Computed values

compound  symmetry  case  theory  result
Ca₃Zn₃Cd  Imm2  -  HSE06  calculated band-gap energy 0.00 eV
Y₅AgSe₈  I-4  shear strain of +3.38% between the [001] and [100] directions  LDA  median optical transition energy 3.893 eV
W₃S₂Se₂Te₂  P3m1  -3% (0001) biaxial strain, out-of-plane dimension fixed  HSE06+D3(BJ)  calculated smallest direct gap 1.162 eV; elastic strain energy 33.25 meV per atom; average in-plane stress (tensile positive) -9.417 GPa
CaPb₂Te₃  Immm  +1% [010] uniaxial strain, lateral dimensions fixed  PBEsol  electron effective mass 0.15 m_e